Calculated properties

With rVV10, we obtain for SnMoSe₄ (Cm) a formation energy of -0.23 eV/atom.
Calculations on Zr₂SeTe₃ (P-3m1) with r2SCAN+D3(BJ) yield a formation energy of -1.18 eV/atom.